Simulation summary

We ran GGA-PBEsol on modderite (CoAs) (remark: doubtful: the average over energy may be far from the value at the Fermi level itself, and can even change the other way) and found that its electron spin polarization in an energy window around EF is 6.65 %.